Calculations on MoSCl (F-43m) with r²SCAN+rVV10 yield a ρ of 4.76 g/cm3, a signed distance to the hull of all other phases (positive above) of -40 meV atom⁻¹ and an atomisation energy per atom of 4.60 eV per atom.
With r²SCAN+rVV10, we obtain for Ba$_{3}$Ta$_{4}$O$_{12}$ (No. 229) a ρ of 8.39 g/cm3, a signed distance to the hull of all other phases (positive above) of 25 meV atom⁻¹, an atomisation energy per atom of 7.17 eV per atom and an electronic density of states at the Fermi level N(E$_{F}$) of 0.18 per eV per atom.
With DFT-r2SCAN, we obtain for Sc6Co5 (Immm) a ρ of 5.13 g/cm3, a signed distance to the hull of all other phases (positive above) of 60 meV atom⁻¹, an atomisation energy per atom of 4.55 eV per atom and an electronic density of states at the Fermi level N(E$_{F}$) of 0.38 per eV per atom.
With DFT-r2SCAN, we obtain for copper selenophosphate (No. 31) a ρ of 5.47 g/cm3, a signed distance to the hull of all other phases (positive above) of -18 meV atom⁻¹ and an atomisation energy per atom of 3.35 eV per atom.
Calculations on Mg$_{3}$Rh$_{4}$Al (No. 123) with DFT-r2SCAN yield a ρ of 7.42 g/cm3, a signed distance to the hull of all other phases (positive above) of 8 meV atom⁻¹, an atomisation energy per atom of 4.49 eV per atom and an electronic density of states at the Fermi level N(E$_{F}$) of 0.39 per eV per atom.
With DFT-r2SCAN, we obtain for Ca$_{7}$PtSn$_{16}$O$_{32}$ (No. 1) a ρ of 5.61 g/cm3, a signed distance to the hull of all other phases (positive above) of 170 meV atom⁻¹ and an atomisation energy per atom of 4.88 eV per atom.
Calculations on Rb$_{4}$ZrTe$_{4}$ (No. 137) with r²SCAN+rVV10 yield a ρ of 3.83 g/cm3, a signed distance to the hull of all other phases (positive above) of -22 meV atom⁻¹ and an atomisation energy per atom of 3.38 eV per atom.
Calculations on RbPtAs (Cmcm) with DFT-r2SCAN yield a ρ of 8.14 g/cm3, a signed distance to the hull of all other phases (positive above) of 133 meV atom⁻¹, an atomisation energy per atom of 3.59 eV per atom and an electronic density of states at the Fermi level N(E$_{F}$) of 0.34 per eV per atom.
Calculations on Y$_{15}$MoO$_{18}$(O$_{2}$)$_{7}$ (No. 8) with DFT-r2SCAN yield a ρ of 5.24 g/cm3, a signed distance to the hull of all other phases (positive above) of 97 meV atom⁻¹ and an atomisation energy per atom of 6.43 eV per atom.
Calculations on BaAs$_{2}$ (No. 11) with r²SCAN+rVV10 yield a ρ of 5.52 g/cm3, a signed distance to the hull of all other phases (positive above) of 34 meV atom⁻¹, an atomisation energy per atom of 3.74 eV per atom and an electronic density of states at the Fermi level N(E$_{F}$) of 0.24 per eV per atom.
Calculations on fluorite-type copper dialuminide (No. 225) with DFT-PBEsol yield a ρ of 4.16 g/cm3, a signed distance to the hull of all other phases (positive above) of -28 meV atom⁻¹ and an electronic density of states at the Fermi level N(E$_{F}$) of 0.28 per eV per atom. As measured, CuAl2 (θ, I4/mcm) has a density of 4.27 g/cm³.
Calculations on Sc$_{3}$Ru$_{4}$Al (No. 47) with DFT-r2SCAN yield a ρ of 7.57 g/cm3, a signed distance to the hull of all other phases (positive above) of 11 meV atom⁻¹, an atomisation energy per atom of 5.69 eV per atom and an electronic density of states at the Fermi level N(E$_{F}$) of 0.79 per eV per atom.
Calculations on 1T-tantalum(IV) telluride (No. 164) (nonmagnetic calculation) with r²SCAN+rVV10 yield a ρ of 8.83 g/cm3, an atomisation energy per atom of 4.84 eV per atom and an electronic density of states at the Fermi level N(E$_{F}$) of 0.588 per eV per atom. Experimentally, TaTe2 (C2/m) has a density of 9.4 g/cm³.
With DFT-r2SCAN, we obtain for Sr$_{3}$PdSb$_{2}$ (No. 62) a ρ of 5.27 g/cm3, a signed distance to the hull of all other phases (positive above) of -28 meV atom⁻¹ and an atomisation energy per atom of 3.58 eV per atom.
With r²SCAN+rVV10, we obtain for weberite-type Gd$_{3}$NbO$_{7}$ (No. 63) a ρ of 7.55 g/cm3, a signed distance to the hull of all other phases (positive above) of -10 meV atom⁻¹ and an atomisation energy per atom of 7.20 eV per atom.
Calculations on cubic double perovskite Ba$_{2}$ScTaO$_{6}$ with r²SCAN+rVV10 yield a ρ of 7.16 g/cm3, a signed distance to the hull of all other phases (positive above) of -108 meV atom⁻¹ and an atomisation energy per atom of 6.98 eV per atom.
With r²SCAN+rVV10, we obtain for Sr$_{5}$Ga$_{6}$O$_{14}$ (No. 14) a ρ of 5.00 g/cm3, a signed distance to the hull of all other phases (positive above) of 1 meV atom⁻¹ and an atomisation energy per atom of 5.32 eV per atom.
Calculations on Pr$_{3}$CuSi$_{2}$ (No. 62) with DFT-r2SCAN yield a ρ of 5.94 g/cm3, a signed distance to the hull of all other phases (positive above) of -12 meV atom⁻¹ and an electronic density of states at the Fermi level N(E$_{F}$) of 0.43 per eV per atom.
Calculations on Ac$_{3}$Au$_{11}$ (No. 71) with r²SCAN+rVV10 yield a ρ of 14.98 g/cm3, a signed distance to the hull of all other phases (positive above) of 9 meV atom⁻¹, an atomisation energy per atom of 4.48 eV per atom and an electronic density of states at the Fermi level N(E$_{F}$) of 0.39 per eV per atom.
With DFT-r2SCAN, we obtain for HoHfN$_{2}$ (No. 123) a ρ of 12.10 g/cm3, a signed distance to the hull of all other phases (positive above) of 91 meV atom⁻¹ and an electronic density of states at the Fermi level N(E$_{F}$) of 0.19 per eV per atom.
Calculations on SrErF5 (P21/c) with r²SCAN+rVV10 yield a ρ of 6.33 g/cm3 and a signed distance to the hull of all other phases (positive above) of 69 meV atom⁻¹.
With r²SCAN+rVV10, we obtain for K$_{2}$ZnGe$_{2}$O$_{6}$ (No. 20) a ρ of 3.86 g/cm3, a signed distance to the hull of all other phases (positive above) of -6 meV atom⁻¹ and an atomisation energy per atom of 4.56 eV per atom.
Calculations on Ta5Ni4P4 (I4/m) with DFT-r2SCAN yield a ρ of 12.25 g/cm3, a signed distance to the hull of all other phases (positive above) of -49 meV atom⁻¹, an atomisation energy per atom of 6.38 eV per atom and an electronic density of states at the Fermi level N(E$_{F}$) of 0.35 per eV per atom.
Calculations on AcHgBi$_{2}$ (No. 123) with r²SCAN+rVV10 yield a ρ of 11.34 g/cm3, a signed distance to the hull of all other phases (positive above) of 6 meV atom⁻¹, an atomisation energy per atom of 3.06 eV per atom and an electronic density of states at the Fermi level N(E$_{F}$) of 0.33 per eV per atom.